{"compound": "ZrSnSe4", "space_group": "Cmc2_1", "system": "two-dimensional crystal, 2 ML", "method": "HSE12s", "calculated energy band gap [eV]": 1.24}
{"compound": "MgNi4P2", "space_group": "P42/mnm", "system": "neutral Ni-on-Mg antisite, 28-atom cell", "method": "r2SCAN meta-GGA", "near-Fermi-level density of states (DOS, window half-width ≈ 0.4 eV) [states/eV per atom]": 0.544}
{"compound": "NaBeP", "space_group": "P-6m2", "method": "SCAN", "electron effective mass m* [m_0]": 0.40}
{"compound": "AgBi2F8", "space_group": "C2/m", "system": "(110) surface, 3.5 Å film", "method": "HSE06 hybrid DFT", "remark": "doubtful: it includes the strain energy of another functional's geometry", "specific surface energy [J m⁻²]": 0.15}
{"compound": "TaPt2Ni", "space_group": "Pmmn", "system": "(100) face, d_slab = 8.8 Å", "method": "HSEsol+SOC", "remark": "doubtful: it includes the strain energy of another functional's geometry", "specific surface energy [J m⁻²]": 2.48}
{"compound": "half-Heusler TiRhSb", "system": "(110) face, d_slab = 4.3 Å", "method": "HSE06 hybrid DFT", "electron affinity (EA) [eV]": 3.71}
{"compound": "Y3RuAu2", "space_group": "P4/mmm", "method": "PET-OMat-S (machine-learned potential)", "arithmetic mean of the Voigt and Reuss shear moduli [GPa]": 36.02, "Young's modulus (Voigt–Reuss–Hill average) [GPa]": 95.49, "C11 [GPa]": 142.8, "C12 [GPa]": 64.66, "C13 [GPa]": 67.91, "C33 [GPa]": 134.4}
{"compound": "ordered Mg0.125Cd0.875Se0.375Te0.625", "space_group": "Cm", "system": "Sb dopant on a Se site (Sb_Se) (site 1 of 2), substituted fraction x = 1/6", "method": "r²SCAN+D3(BJ)", "substitution energy [eV]": 2.37}
{"compound": "NbWS3Se", "space_group": "P3m1", "system": "Sb dopant on a S site (Sb_S) (site 2 of 6), substituted fraction x = 1/24", "method": "r2SCAN meta-GGA", "remark": "doubtful: the cells may differ in a second way, such as a distortion that only some of them made, so their differences needn't come from the stated change", "near-Fermi-level density of states (DOS, window half-width ≈ 0.4 eV) [states/eV per atom]": 0.438}
{"compound": "ordered Zr0.5Ti0.5O2", "system": "(110)-oriented slab, t_film ≈ 7 Å, surface ∥ parent {100}_tet, Se replacing the outermost O", "method": "r2SCAN meta-GGA", "valence band maximum below the vacuum level [eV]": 5.63}
{"compound": "KAt", "space_group": "Fm-3m", "system": "(110) face, d_slab = 12.7 Å", "method": "TM", "valence band maximum below the vacuum level [eV]": 5.03}
{"compound": "FrLuS2", "space_group": "R-3m", "system": "(11-20) face, d_slab = 6.0 Å", "method": "sX-LDA", "valence band maximum below the vacuum level [eV]": 4.25}
{"compound": "1T-TiS2", "space_group": "P-3m1", "system": "Li dopant on a Ti site (Li_Ti), substituted fraction x = 1/9", "method": "PET-OMat-S (machine-learned potential)", "remark": "doubtful: it includes the strain energy of another functional's geometry", "substitution energy [eV]": 4.08}
{"compound": "Rb2In2SeS3", "space_group": "Pm", "method": "r2SCAN meta-GGA", "remark": "doubtful", "hole effective mass mh* harmonically averaged over directions [m_0]": 0.853}
{"compound": "Ba2TaAs3", "system": "(100)-oriented slab, approximately 13 Å thick, indexed in the ordered unit cell, with P on the outermost As sites", "method": "optPBE-vdW", "electron work function [eV]": 2.57}
{"compound": "ordered In0.2Al0.8P", "space_group": "Cm", "system": "Si dopant on an In site (Si_In), substituted fraction x = 1/5", "method": "SevenNet-l3i5+D3(BJ) (machine-learned potential)", "substitution energy [eV]": -0.13}
{"compound": "KLaCdF6", "space_group": "P-6", "method": "r2SCAN meta-GGA", "electron effective mass m* [m_0]": 0.67}
{"compound": "Mg2Cu3Zn", "space_group": "P6_3/mmc", "system": "neutral Zn-on-Cu antisite (Zn_Cu), supercell size: 36 atoms", "method": "DFT (PBEsol)", "near-Fermi-level density of states (DOS, window half-width ≈ 0.4 eV) [states/eV per atom]": 0.334}
{"compound": "K3CuC4N4", "space_group": "R3c", "system": "As dopant on a C site (As_C) (2-fold site), substituted fraction x = 1/8", "method": "HSE06 hybrid DFT", "calculated maximum gap around the Fermi energy [eV]": 2.376, "calculated energy gap between occupied and unoccupied states [eV]": 1.193, "net spin magnetization integrated over the cell [μB]": 1, "max. atomic spin moment ms [μB]": 0.316}
{"compound": "HfTa4Si3", "space_group": "I4/mcm", "system": "(101) face, d_slab = 11.3 Å", "method": "WC", "near-Fermi-level density of states (DOS, window half-width ≈ 0.2 eV) [states/eV per atom]": 0.661}
{"compound": "MgO8Cl2", "space_group": "P21/c", "method": "r2SCAN meta-GGA", "calculated maximum gap around the Fermi energy [eV]": 6.540, "calculated energy gap between occupied and unoccupied states [eV]": 6.540}
{"compound": "Ti2PdAl8", "space_group": "P4/mmm", "system": "neutral Al vacancy (site 1 of 3), 44-atom cell", "method": "rev-vdW-DF2", "near-Fermi-level density of states (DOS, window half-width ≈ 0.4 eV) [states/eV per atom]": 0.480}
{"compound": "Pd5Ag2", "space_group": "C2/c", "system": "(100) face, d_slab = 12.3 Å", "method": "DFT (PBEsol)", "near-Fermi-level density of states (DOS, window half-width ≈ 0.2 eV) [states/eV per atom]": 1.528}
{"compound": "ZrTiN", "space_group": "C2/m", "method": "DFT (PBEsol)", "lowest zone-center optical phonon frequency (negative if imaginary) [cm-1]": 164.1}
{"compound": "orthorhombic LaTaO4", "system": "Se dopant on an O site (Se_O) (site 4 of 4), doped with 12.5% selenium", "method": "rev-vdW-DF2", "calculated maximum gap around the Fermi energy [eV]": 1.947, "calculated energy gap between occupied and unoccupied states [eV]": 1.947}
{"compound": "Ti2GeN", "space_group": "R-3m", "system": "Ga dopant on a Ge site (Ga_Ge), substituted fraction x = 1/7", "method": "DFT (PBEsol)", "near-Fermi-level density of states (DOS, window half-width ≈ 0.4 eV) [states/eV per atom]": 0.627}
{"compound": "Mg3Ga", "space_group": "Pmmn", "system": "Al dopant on a Ga site (Al_Ga), substituted fraction x = 1/8", "method": "DFT (PBEsol)", "substitution energy [eV]": 0.36}
{"compound": "Y2IrSi2", "space_group": "C2/m", "method": "HSE06 hybrid DFT", "calculated energy band gap [eV]": 0.00}
{"compound": "InCuGa2O4", "space_group": "P-6m2", "system": "(11-20) face, d_slab = 4.5 Å", "method": "DFT (PBEsol)", "avg. NN distance rNN [Å]": 1.892, "film thickness (nucleus to nucleus) [Å]": 3.179, "shortest interatomic contact [Å]": 1.807}
{"compound": "Sc2C", "space_group": "P-3m1", "system": "Ir dopant on a Sc site (Ir_Sc), substituted fraction x = 1/18", "method": "vdW-DF2", "substitution energy [eV]": 0.40}
{"compound": "K3NbO2S2", "space_group": "Fmm2", "system": "(110) face, d_slab = 6.9 Å", "method": "HISS", "remark": "doubtful: it includes the strain energy of another functional's geometry", "specific surface energy [J m⁻²]": 0.27}
{"compound": "NaAuPbSe2", "space_group": "P-1", "method": "r2SCAN meta-GGA", "cell parameter a [Å]": 4.895, "lattice constant b [Å]": 7.328, "unit-cell parameter c [Å]": 7.862}